According to r²SCAN, a (12-30) slab of hexagonal Nb3S4 in P6_3/m, #176 has an E_surf of 0.94 J/m^2.

At the r²SCAN level, orthorhombic Ca5Ga2N4 in Cmce, #64 shows a formation energy from the elements of -0.93 eV/atom.

According to r²SCAN, monoclinic Ag5Cl5Hg4P8 in C2/m, #12 has a net magnetic moment μ of 0.00 μ_B/atom.

At the r2SCAN+rVV10 level, a (111) slab of monoclinic C6H14N4 in C2/c, #15 shows an E_surf of 0.16 J/m^2.

According to r²SCAN, Zr2ZnC in P63/mmc has a density of 6.32 g/cc, an E_compound − E_competing phases of 118 meV per atom, a cohesive energy of the solid of 5.70 eV/atom and a total DOS at the Fermi energy of 0.70 per eV per atom.

At the r²SCAN level, cubic Al3Co3Si4 in Im-3m, #229 shows a modulus of rigidity of 62 GPa and a modulus of elasticity of 166 GPa.

At the r2SCAN+rVV10 level, orthorhombic GeHgTe in Pnma, #62 shows a bulk elastic modulus of 41 GPa.

At the r²SCAN level, the (111) surface of Fe2CoAl2B2 in Cmmm shows a workfunction of 4.93 eV.

At the the RPA on a reaction (on r2SCAN's orbitals) level, tetragonal Cd4S2SeTe in I-42m, #121 shows an exothermicity of O2 uptake (RPA) of 3.80 eV per molecule.

According to r²SCAN, CaIn3 in Pm-3m has a modulus of rigidity of 25 GPa and a modulus of elasticity of 63 GPa.

According to r²SCAN, Ca2Cu2Sn in Cmmm has a formation energy from the elements of -0.34 eV/atom.

At the r²SCAN level, a (010) slab of orthorhombic O2ZnZr4 in Cmcm, #63 shows a workfunction of 3.38 eV.

According to r²SCAN, monoclinic Li5O5Ta in C2/m, #12 has a formation energy from the elements of -2.53 eV/atom.

According to r²SCAN, a (010) slab of orthorhombic Bi2O2S in Pnnm, #58 has an E_surf of 0.45 J/m^2.

According to derived from the RPA on the spins' coupling (on r2SCAN+U's orbitals), rhombohedral O6RuY3 in R-3, #148 has an E_FM − E_AFM for the lowest antiparallel configuration (RPA) of 0.4 meV per magnetic atom.

According to r²SCAN, K2HfF6 in Fm-3m has a modulus of rigidity of 7 GPa and a modulus of elasticity of 17 GPa.

According to r²SCAN, tetragonal CoHf2 in I4/mcm, #140 has a net magnetic moment μ of 0.00 μ_B/atom.

At the the relaxation of a second structure type (r2SCAN) level, hexagonal ILi (type: rock salt) shows a ΔV/V for the transformation to the NaCl-type structure of -17.4 % and a calculated Kohn–Sham gap of the NaCl-type polymorph relative to the original structure of -0.07 eV.

At the HSE level, AlVO3 in R-3 shows a V/N of 9.3 Å3/atom.

At the r²SCAN level, trigonal BaC2In2 in P-3m1, #164 shows a formation energy from the elements of 0.52 eV/atom.

At the r2SCAN+U level, monoclinic F4MnTl in C2/c, #15 shows a bulk elastic modulus of 38 GPa.

At the r2SCAN+U level, monoclinic CuMnO6Te in Pc, #7 shows a V/N of 10.3 Å3/atom.

At the r²SCAN level, ε-Cu3Sb shows a formation energy from the elements of 0.10 eV/atom. Experimentally, Cu3Sb (phase not stated) has a formation enthalpy of -2.5 kcal/mol (298 K).

According to r2SCAN+DMFT at 600 K, Cs4Ni3F10 in Cmce has a magnetic-ion contribution to the states at the poorer edge of that gap of 77 %.